At the transition-state theory on HSE06-D3(BJ)//r²SCAN+rVV10 level, the reaction [C2H2N3]* + Ru(EtCp)2 → EtCp* + [C2H2N3]Ru(EtCp) (Ru(EtCp)2 = bis(ethylcyclopentadienyl)ruthenium) at a full inhibitor layer of 1,2,4-triazole (bound by triazole + OH* → C2H2N3* + H2O; 3.4 per nm²) on a-SiO₂ (4.1 OH/nm²) (1.45 nm² periodic slab, gas held at 10 Pa) (remark: not checked against measurements; one patch of a glass that a learned potential made; the by-product is still bonded; the slab has a lower form; with estimated vibrations) shows a −kB d ln k_des/d(1/T) of the gaseous product at 250 °C of 0.95 eV and a log10 of the desorption rate constant of the gaseous product in s⁻¹ at 250 °C of 10.1. At the transition-state theory on rev-vdW-DF2//r²SCAN+rVV10 level, the reaction O-H* + Hf(MeCp)2Me2 → O-Hf(MeCp)2Me* + CH4 (Hf(MeCp)2Me2 = dimethylbis(methylcyclopentadienyl)hafnium) on OH- and NH-terminated β-Si₃N₄(0001) (6.0 OH/nm², 6.0 NH/nm²) (1.50 nm² periodic slab, gas held at 10 Pa) (remark: not checked against measurements; the slab has a lower form) shows a −kB d ln k_des/d(1/T) of the gaseous product at 250 °C of 0.03 eV and a log10 of the desorption rate constant of the gaseous product in s⁻¹ at 250 °C of 12.5. According to transition-state theory on ωB97M-V//r²SCAN+rVV10, the reaction [C2H3O2]* + Ru(tmm)(CO)3 → [C2H3O2]Ru(tmm)(CO)2* + CO (Ru(tmm)(CO)3 = tricarbonyl(trimethylenemethane)ruthenium) at a full inhibitor layer of acetic acid (bound by AcOH + OH* → C2H3O2* + H2O; 6.7 per nm²), less one molecule per cell, on a-HfO₂ (6.7 OH/nm²) (1.19 nm² periodic slab, gas held at 10 Pa) (remark: not checked against measurements; one patch of a glass that a learned potential made; with estimated vibrations) has a −kB d ln k_des/d(1/T) of the gaseous product at 250 °C of 0.17 eV and a log10 of the desorption rate constant of the gaseous product in s⁻¹ at 250 °C of 12.2. At the transition-state theory on rev-vdW-DF2//r²SCAN+rVV10 level, the reaction O-H* + MoCp2H2 → O-MoH2(C5H5)* + CpH (MoCp2H2 = bis(cyclopentadienyl)dihydridomolybdenum) on a-Al₂O₃ (7.2 OH/nm²) (1.11 nm² periodic slab, gas held at 10 Pa) (remark: not checked against measurements; one patch of a glass that a learned potential made; the slab has a lower form) shows a −kB d ln k_des/d(1/T) of the gaseous product at 250 °C of 0.50 eV and a log10 of the desorption rate constant of the gaseous product in s⁻¹ at 250 °C of 13.0.